{"formula": "NaSeBr4", "sg": "P-1, no. 2", "xc": "r²SCAN+rVV10", "avg. Bader charge (Na) [e]": 0.87, "avg. Bader charge (Se) [e]": 0.67, "avg. Bader charge (Br) [e]": -0.39}
{"formula": "Ca3SiO", "sg": "Pm-3m", "xc": "r2SCAN", "formation energy from the elements [eV atom⁻¹]": -1.64}
{"formula": "Ta2MnRu", "sg": "Fm-3m, no. 225", "xc": "r2SCAN", "electron occupation of the 5d subshell per tantalum atom": 3.9, "band center ε_5d − EF of occupied Ta states [eV]": -3.60, "electron occupation of the 3d subshell per manganese atom": 6.0, "band center ε_3d − EF of occupied Mn states [eV]": -2.36, "electron occupation of the 4d subshell per ruthenium atom": 7.3, "band center ε_4d − EF of occupied Ru states [eV]": -4.11}
{"formula": "Zr8Co2RhCu", "sg": "C222, no. 21", "xc": "r2SCAN", "avg. Bader charge (Zr) [e]": 0.83, "avg. Bader charge (Co) [e]": -1.60, "avg. Bader charge (Rh) [e]": -1.99, "avg. Bader charge (Cu) [e]": -1.48}
{"formula": "K2Mn3(SO4)3(OH)2·2H2O", "sg": "Cmc2_1, no. 36", "xc": "HSE06", "magnitude of the largest Mn magnetic moment within atomic spheres [μB]": 4.27}
{"formula": "La2Co2Al2C", "sg": "C2/m", "xc": "r2SCAN", "remark": "metallic, and in good metals electrons carry most of the heat", "Pugh's ratio B/G": 1.91, "longitudinal sound velocity [km s⁻¹]": 4.47, "S-wave velocity VS [km s⁻¹]": 2.48, "average sound speed v_avg [km s⁻¹]": 2.76, "Debye temp. [K]": 308, "minimal lattice thermal conductivity (k_min) [W/(m K)]": 0.74}
{"formula": "LaCuIn5", "sg": "P4/mmm, no. 123", "xc": "r2SCAN", "remark": "metallic, and in good metals electrons carry most of the heat", "Pugh's ratio B/G": 2.54, "longitudinal sound velocity [km s⁻¹]": 3.46, "S-wave velocity VS [km s⁻¹]": 1.76, "average sound speed v_avg [km s⁻¹]": 1.97, "Debye temp. [K]": 202, "minimal lattice thermal conductivity (k_min) [W/(m K)]": 0.46}
{"formula": "Sc2RuAl", "sg": "P4/mmm, no. 123", "xc": "r2SCAN", "mean atomic volume [A^3/atom]": 17.9}